When the reaction CoH(tmeda)Cl* → Co(tmeda)Cl* + H* on Al/Co-terminated CoAl(110) (tmeda: tetramethylethylenediamine) is calculated with rev-vdW-DF2, the dTS(Co-H), breaking bond is 2.54 Å, the magnitude of the imaginary vibrational wavenumber at the saddle point, slab kept rigid is 395 cm-1, the net adsorbate charge at the transition state from Bader analysis is -0.66 e and the ΔE_ZPE‡ for the forward reaction is -0.04 eV.